Calculated properties

Calculations on GaY2BBi4 in P3m1 with PET-OMat-S (machine-learned potential) yield a formation energy of 0.22 eV/atom.